{"formula": "As substituting for Si at the (113) twin boundary in C54 TiSi2", "case": "one solute atom per 0.72 nm², with a the shortest axis and c the longest", "xc": "RPBE", "remark": "not checked against measurements", "energy change on moving the solute from a substitutional site in bulk TiSi2 to the most stable segregation site [eV]": -0.21}